Computed values

| formula | space group | system | functional | remark | result |
|---|---|---|---|---|---|
| Ti | P6_3/mmc, #194 | free-standing [0001] nanowire (d = 0.58 nm), 7 atoms/cell, 300 K, I ∥ wire axis | DFT (r2SCAN) | not checked against measurements; partly reconstructed from the ideal cut; a lower magnetic state may have been missed; magnetic here, unlike the bulk, perhaps spuriously; gapped, so only thermal carriers conduct and the value is very unsure | G_ball 0.0910 G₀; Sharvin conductance per unit area 0.0270 ×10¹⁵ S/m²; ballistic conductance per unit area normalised by its bulk value 0.0394; electrical conductivity normalized to the bulk value for the same constant relaxation time 0.0127 |
| NiAl | Pm-3m | free-standing 1.92 nm diameter [111] nanowire, 122 atoms per repeat, as Al61Ni61, 300 K, current along the wire | RPBE on rescaled r²SCAN geometries | not checked against measurements | G_ball 29.9 G₀; Sharvin conductance per unit area 0.775 ×10¹⁵ S/m²; ballistic conductance per unit area normalised by its bulk value 0.741; electrical conductivity normalized to the bulk value for the same constant relaxation time 0.486 |
| OsSi | Pm-3m, #221 | free-standing [100] nanowire (d = 1.52 nm), 42-atom Os21Si21 repeat unit, axial transport at 300 K | PBEsol on rescaled r²SCAN geometries | not checked against measurements | ballistic conductance at E − EF = -0.2 eV 16.3 G₀; ballistic conductance at E − EF = -0.1 eV 15.2 G₀; ballistic conductance at E − EF = +0.1 eV 13.0 G₀; ballistic conductance at E − EF = +0.2 eV 13.6 G₀ |
| PtSi | Pnma | free-standing 1.17 nm diameter [100] nanowire, 40 atoms per repeat, as Pt20Si20, 300 K, current along the wire | RPBE on rescaled r²SCAN geometries | not checked against measurements; partly reconstructed from the ideal cut | ballistic conductance at E − EF = -0.2 eV 5.01 G₀; ballistic conductance at E − EF = -0.1 eV 4.22 G₀; ballistic conductance at E − EF = +0.1 eV 5.19 G₀; ballistic conductance at E − EF = +0.2 eV 4.15 G₀ |
| HfN | Fm-3m, #225 | free-standing [100] nanowire (d = 1.02 nm), 32-atom Hf16N16 repeat unit, axial transport at 300 K | PBEsol + non-self-consistent spin-orbit coupling on rescaled r²SCAN geometries | not checked against measurements | G_ball 10.0 G₀; Sharvin conductance per unit area 0.967 ×10¹⁵ S/m²; ballistic conductance per unit area normalised by its bulk value 0.921; electrical conductivity normalized to the bulk value for the same constant relaxation time 0.519 |
| Ni2Si | Pnma | free-standing 0.76 nm diameter [001] nanowire, 30 atoms per repeat, as Ni20Si10, 300 K, current along the wire | DFT (r2SCAN) | not checked against measurements; magnetic here, unlike the bulk, perhaps spuriously | ballistic conductance at E − EF = -0.2 eV 3.24 G₀; ballistic conductance at E − EF = -0.1 eV 2.68 G₀; ballistic conductance at E − EF = +0.1 eV 2.61 G₀; ballistic conductance at E − EF = +0.2 eV 3.57 G₀ |
| PdSi | Pnma, #62 | free-standing [001] nanowire (d = 0.86 nm), 24-atom Pd12Si12 repeat unit, axial transport at 300 K | RPBE on rescaled r²SCAN geometries | not checked against measurements; partly reconstructed from the ideal cut | G_ball 2.22 G₀; Sharvin conductance per unit area 0.291 ×10¹⁵ S/m²; ballistic conductance per unit area normalised by its bulk value 0.658; electrical conductivity normalized to the bulk value for the same constant relaxation time 0.317 |
| WSi2 | I4/mmm | free-standing 2 nm diameter [110] nanowire, 106 atoms per repeat, as W36Si70, 300 K, current along the wire | RPBE on rescaled r²SCAN geometries | not checked against measurements | G_ball 9.06 G₀; Sharvin conductance per unit area 0.220 ×10¹⁵ S/m²; ballistic conductance per unit area normalised by its bulk value 1.66; electrical conductivity normalized to the bulk value for the same constant relaxation time 0.459 |